First-principles data

single sulfur atom on a perfect, unsupported hexagonal SiO2 double layer, at the transition state for passing through
functional: r²SCAN+rVV10
substrate deformation energy: 0.11 eV
total magnetization: 2 Bohr magnetons

the aqueous cleavage of the Si-N bond of SiF3-NHSiH3 (a cluster model of silicon nitride) by water (helped by H3PO4), 3 further explicit waters, etchant at 1 mol/L, associative path
functional: ωB97M-V/C-PCM//B3LYP-D4
remark: this method missed its lab check; in ωB97M-V/SMD it lies below a neighboring minimum, so is no barrier from that side
Gibbs free energy change at 25 °C from the separated reactants to transition state 4 (H-transfer step): -28.6 kJ mol⁻¹

gaseous BClI, name: chloroiodoboron
functional: binary-encounter-Bethe (BEB) theory on Hartree-Fock orbitals with an ωB97M-V threshold
remark: not checked against measurements
electron-impact total ionization cross section (TICS) at 70 eV: 9.94 Å²
electron-impact total ionization cross section (TICS) at 100 eV: 9.26 Å²
electron-impact total ionization cross section (TICS) at 200 eV: 6.89 Å²
electron-impact total ionization cross section (TICS) at 500 eV: 3.84 Å²
electron-impact total ionization cross section (TICS) at 1000 eV: 2.28 Å²

gaseous HfF4(NCMe), name: (acetonitrile)tetrafluorohafnium
functional: ωB97M-V//ωB97X-D3(BJ)
C 2p character of the excess-electron orbital in the relaxed anion: 37 %
N 2p character of the excess-electron orbital in the relaxed anion: 32 %
C 2s character of the excess-electron orbital in the relaxed anion: 11 %
Hf 5d character of the excess-electron orbital in the relaxed anion: 6 %
H 1s character of the excess-electron orbital in the relaxed anion: 5 %
proportion of the added electron's orbital lying outside the occupied shells of the free atoms at the optimized anion geometry: 7 %

amorphous Al2O3 with 7.2 OH per nm², reaction C11H19O2* + H* → Hthd at a full inhibitor layer of 2,2,6,6-tetramethyl-3,5-heptanedione (enol) (bound by Hthd + OH* → C11H19O2* + H2O; 1.8 per nm²), 1.11 nm² cell
functional: rev-vdW-DF2//r²SCAN+rVV10
remark: r2SCAN+rVV10 missed its lab check on layers' densities and losses; one patch of a glass that a learned potential made; the slab has a lower form
E_rxn, adsorbed final state: 1.30 eV
ΔE_rxn to the separated products: 2.66 eV
byproduct desorption energy, E_des: 1.37 eV

Si0.5Ge0.5(100)-(2×1), with one Cl on each dimer atom, reaction Cl* + Si2H6 → SiH3* + SiH3Cl, 1.22 nm² cell
functional: HSE06-D3(BJ)//r²SCAN+rVV10
remark: not checked against measurements; one random arrangement of the alloy
reaction energy from the separated reactants to the adsorbed products: -0.79 eV
overall reaction energy, separated reactants to separated products: -0.73 eV
byproduct desorption energy, E_des: 0.06 eV

gaseous GeH3(CF3)⁻, doublet, anion of: (trifluoromethyl)germane
functional: ωB97X-D3(BJ)
remark: the ion is at best metastable
distance from the Ge centre to the nearest ligand H atom: 1.568 Å
max. central atom-ligand distance d(Ge-H): 1.676 Å
internuclear separation R(Ge–C): 2.227 Å
C-Ge-H bond angle (min.): 91 °
maximum bond angle θ(C-Ge-H): 165 °
minimum H-Ge-H angle: 98 °

polar orthorhombic (Pca21) HfO2, (001) film at +1% biaxial strain
functional: r²SCAN+rVV10
mean qB(Hf): 2.73 e
mean qB(O): -1.37 e

gaseous TaF2Cl3, name: trichlorodifluorotantalum
functional: binary-encounter-Bethe (BEB) theory on Hartree-Fock orbitals with an ωB97M-V threshold
remark: not checked against measurements; Hartree-Fock's electronic state may differ from DFT's
maximum total EI cross section: 13.3 Å²
electron kinetic energy at the ionisation cross-section peak (E_peak): 86 eV

reaction Ir(MeCp)(chd)* → Ir(cyclo[C(CH2)CHCHCHCH])(chd)* + H* on Ir(111), chd: 1,3-cyclohexadiene
functional: r²SCAN+rVV10//rev-vdW-DF2
remark: the same calculation in rev-vdW-DF2 missed its lab check
forward barrier Ea,fwd, referenced to the adsorbed reactant: 0.62 eV
transition-state energy relative to the gas-phase reactant: -0.95 eV

cluster of 3 Rh atoms on the bare RuO2(110) surface, unreacted with the surface
functional: DFT (PBEsol)
remark: the same calculation in r2SCAN+rVV10 missed its lab check; the slab's magnetism may be an artefact; its magnetic state differs between methods
energy of the heaped or upright form less the flat-lying form: 0.96 eV

bare Mo(110) versus AlN(0001), with NH2 on three in four of the top Al atoms and NH3 on the rest, initial uptake of bis(cyclopentadienyl)dihydridomolybdenum with no inhibitor, precursor at 10 Pa
functional: transition-state theory on rev-vdW-DF2//r²SCAN+rVV10 (no better than guessing on published processes)
remark: this method missed its lab check on sticking probabilities; first steps on ideal surfaces, not a film's selectivity; this approach missed its lab check on selectivity; uptake on Mo(110) may be too high
orders of magnitude by which uptake on Mo(110) is faster than on AlN at 150 °C: 34.7
orders of magnitude by which uptake on Mo(110) is faster than on AlN at 250 °C: 28.9
orders of magnitude by which uptake on Mo(110) is faster than on AlN at 350 °C: 25.0

Mo(CH2CHCH2)Cp(CO)2 adsorbed on Mo(111)
functional: detailed balance with unit sticking on rev-vdW-DF2
remark: this method missed its lab check on binding energies; some starts fell apart, so it may be short-lived
base-10 logarithm of the desorption rate constant in s⁻¹ at 200 °C: -22.4
base-10 logarithm of the desorption rate constant in s⁻¹ at 300 °C: -14.9
base-10 logarithm of the desorption rate constant in s⁻¹ at 400 °C: -9.7

formation of the AsCl⁺/O⁻ ion pair in electron collisions with free AsOCl molecules
functional: B2GP-PLYP-D3(BJ)//ωB97X-D3(BJ)
remark: not checked against measurements
thermodynamic threshold (T = 0 K): 12.73 eV

Pt(111) bearing 0.9 terrace F per nm², etch step *PtF5 + *F → PtF6(g) (the Pt is an adatom, and takes F from the terrace), 1.07 nm² cell
functional: r²SCAN+rVV10
remark: not checked against measurements; a higher saddle may lie on the way; a lower path may exist; its electronic state is in doubt; other bonds change too; the open-shell product is less sure
overall activation energy with desorption included, taken as the largest climb from any state to a later one: 4.03 eV

an isolated pair of neutral Rh and Ir atoms, lowest electronic state found, head-on collision, by centre-of-mass energy
functional: scalar-relativistic MP2
remark: not checked against measurements; lacks spin-orbit coupling, which matters here
r_min(E = 30 eV): 1.399 Å
r_min(E = 100 eV): 1.176 Å

atomic F adsorbed on α-quartz SiO2(0001) with 9.7 geminal silanols per nm², coverage 0.70 per nm²
functional: r²SCAN+rVV10
remark: a bond of the surface opens
surface distortion energy: 6.12 eV
interaction term of the adsorption energy, with adsorbate and surface in their deformed geometries: -7.16 eV
nonlocal dispersion component of E_ads: -0.07 eV
ZPE change on adsorption: 0.07 eV
maximum harmonic frequency of the adsorbate: 852 cm⁻¹

gas-phase dissociative electron attachment e⁻ + SiH3(StBu) → SiH3 + StBu⁻
functional: ωB97M-V//ωB97X-D3(BJ)
remark: not checked against measurements
thermodynamic threshold (T = 0 K): 1.61 eV

reduced-density amorphous InGaZnO4 (ρ = 4.75 g cm⁻³), O atom (bonded to 2 In and 2 Zn; 3.89 Å from the defect) at interstitial H (charge +1; as a hydroxyl; nearest metals Ga at 2.4 Å, In at 2.7 Å, Zn at 2.9 Å, In at 2.9 Å and Zn at 3.2 Å)
functional: r2SCAN meta-GGA
remark: such values missed their lab check; a learned potential made the glass
NQCC C_Q for ¹⁷O: 2.16 MHz
electric field gradient asymmetry parameter: 0.53

an adlayer of PF3 on Mo/Si-terminated tetragonal MoSi2(110), 1.25 nm² cell
functional: rev-vdW-DF2
remark: not checked against measurements
mean adsorption energy (per adsorbate, negative for favorable adsorption) at a surface density of 5.6 nm⁻²: -1.79 eV

Hf(NMe2)4 adsorbed on GaN(0001), with NH2 on three in four of the top Ga atoms and NH3 on the rest, coverage 0.95 per nm², intact
functional: rev-vdW-DF2//r²SCAN+rVV10
remark: not checked against measurements; the slab has an unscreened polarization field
adsorption energy, negative when adsorption is favourable: -0.60 eV

atomic O on O-precovered Ru(0001) (13.8 O/nm²), 1.02 nm² cell
functional: RPBE//rev-vdW-DF2
remark: the same calculation in rev-vdW-DF2 missed its lab check on clean surfaces
formation energy with H2O(g) and H2(g) as reference states: 1.73 eV
change in adsorbate binding energy from the clean surface (positive = weakened, negative = strengthened): 1.91 eV

amorphous Ga-Zn-O with Ga:Zn = 2:1, Ga atom (neighbours O at 1.83, 1.91, 1.92, 1.99 and 2.16 Å; nearest metal Ga at 2.84 Å; 4.91 Å from the defect) at an O vacancy (charge +1; the missing O was bonded to 2 Ga and 1 Zn; nearest metals Ga at 1.4 Å, Ga at 1.8 Å, Zn at 2.6 Å, Ga at 3.5 Å and Zn at 3.6 Å)
functional: HSE06 on r²SCAN geometries
remark: a learned potential made the glass; this form is never the stable one in HSE06
site-projected s spin magnetisation (PAW sphere): 0.001 electrons
p-projected spin density integrated over the atomic PAW sphere: 0.001 electrons
d-projected spin population within the atomic PAW sphere: 0.001 electrons

Zr(OH)2F–OZr(OH)3 + H2O (aqueous Zr–O cleavage, ZrO2 cluster model), 3 further explicit waters, in pure water, hydrolysis
functional: r²SCAN-D4/SMD//B3LYP-D4
remark: this method missed its lab check; the metal has fewer neighbors than in many solids, so may react far more easily than its film; the metal may hold too few waters; ωB97M-V's barriers on metals are below measured ones; forms with a further bridge, which can be much lower, were left out
Δ‡G at 25 °C (greatest increase from the reactants or any preceding local minimum): 48.3 kJ mol⁻¹
per-bond log10 TST rate (rate in s⁻¹) in water alone at T = 25 °C: 4.3